Q: What does hybrid DFT (HSE06) give for (Y,Ge):HfO₂, tetragonal P42/nmc, 12.5% Y plus 6.25% Ge cation-site substitution with compensating vacancies on 3.12% of O sites (zero pressure, one Hf₂₆Y₄Ge₂O₆₂ SQS) (remark: not checked against measurements; the tetragonal cell is distorted, and is tetragonal only on average)?
A: The calculated E_g (counting any defect levels) is 6.07 eV.

Task: estimate the r²SCAN on HSE06 geometries result for Sr on La's site next to a vacancy of O in hexagonal La2O3 (space group P-3m1) (charge 0, spin 1/2, on the O site with 6 La at a mean 2.73 Å, about Cs symmetry, nucleus: La with 7 O at 2.36 to 2.72 Å, 6.18 Å from the atom with the most spin) (remark: the isotropic part lacks core polarization).
Answer: ¹³⁹La isotropic hyperfine coupling constant 11.3 MHz and anisotropic ¹³⁹La hyperfine coupling constant b (A∥ = a + 2b) 0.19 MHz